Calculated properties

- MnNi4 (space group No. 87): revTPSS (remark: the magnetic order is undecided) largest local moment 3.17 Bohr magnetons, magnetization 1.27 T, Fermi-level spin polarization magnitude 64 %, FM stabilisation energy against the most favourable competing order 1 meV per magnetic atom; vs measured: Ni0.8Mn0.2 (alloy): ordered moment = 0.98 μB (for Mn, 96 K, in 20 kOe field, neutron diffuse scattering), saturation moment per atom = 0.43 μB (96 K, at elevated temperature, not extrapolated to 0 K, magnetization)
- Hg8Zn7VO16 (space group No. 12): r²SCANh largest local moment 0.79 Bohr magnetons, magnetization 0.00 T, FM stabilisation energy against the most favourable competing order -1 meV per magnetic atom
- LuScSi (space group No. 139): r2SCAN largest local moment 0.22 Bohr magnetons, magnetization 0.12 T, Fermi-level spin polarization magnitude 41 %, FM stabilisation energy against the most favourable competing order 10 meV per magnetic atom
- D019 Co3Pt (space group P63/mmc): r2SCAN largest local moment 2.05 Bohr magnetons, magnetization 1.47 T, Fermi-level spin polarization magnitude 43 %, FM stabilisation energy against the most favourable competing order 98 meV per magnetic atom; vs measured: saturation magnetisation = 1.382 T (hexagonal)
- MgCr2Se4 (space group No. 227): r2SCAN largest local moment 2.95 Bohr magnetons, magnetization 0.45 T, FM stabilisation energy against the most favourable competing order 14 meV per magnetic atom
- Fe3NiSi (space group C2/m): r2SCAN largest local moment 2.76 Bohr magnetons, magnetization 1.68 T, Fermi-level spin polarization magnitude 24 %, FM stabilisation energy against the most favourable competing order 33 meV per magnetic atom
- Sc8VN6 (space group No. 148): r²SCAN+rVV10 largest local moment 1.49 Bohr magnetons, magnetization 0.00 T, Fermi-level spin polarization magnitude 0.00 %, FM stabilisation energy against the most favourable competing order -19 meV per magnetic atom
- Mn2NF (space group No. 8): r2SCAN largest local moment 3.84 Bohr magnetons, magnetization 0.00 T, Fermi-level spin polarization magnitude 0.00 %, FM stabilisation energy against the most favourable competing order -423.2 meV per magnetic atom
- Gd4C2Cl5 (space group No. 71): r2SCAN largest local moment 6.99 Bohr magnetons, magnetization 0.00 T, Fermi-level spin polarization magnitude 0.00 %, FM stabilisation energy against the most favourable competing order -22 meV per magnetic atom
- Fe2Ge3O8 (space group No. 12): r²SCAN+U largest local moment 3.37 Bohr magnetons, magnetization 0.00 T, FM stabilisation energy against the most favourable competing order -2 meV per magnetic atom
- D03-ordered Fe3Co: r2SCAN largest local moment 2.87 Bohr magnetons, magnetization 2.48 T, Fermi-level spin polarization magnitude 21 %, FM stabilisation energy against the most favourable competing order 290 meV per magnetic atom; vs measured: Fe3Co (phase not stated): saturation magnetisation = 2.504 T (298 K)
- YSc2Mg2 (space group I4/mmm): r2SCAN largest local moment 0.38 Bohr magnetons, magnetization 0.10 T, Fermi-level spin polarization magnitude 13 %, FM stabilisation energy against the most favourable competing order 12 meV per magnetic atom
- A15 V3Pd (space group Pm-3n): r2SCAN largest local moment 0.91 Bohr magnetons, magnetization 0.00 T, Fermi-level spin polarization magnitude 0.00 %, FM stabilisation energy against the most favourable competing order -36 meV per magnetic atom
- FeGeO3 clinopyroxene (space group C2/c): HSE06 largest local moment 3.51 Bohr magnetons, magnetization 0.00 T, FM stabilisation energy against the most favourable competing order -3 meV per magnetic atom
- Sr23NiNb4O32 (space group No. 1): r2SCAN (remark: the magnetic order is undecided) largest local moment 0.41 Bohr magnetons, magnetization 0.02 T, FM stabilisation energy against the most favourable competing order 0.0 meV per magnetic atom
- Cs24Cr7WO28 (space group No. 1): HSE06 (remark: the magnetic order is undecided) largest local moment 2.10 Bohr magnetons, magnetization 0.02 T, FM stabilisation energy against the most favourable competing order -18.1 meV per magnetic atom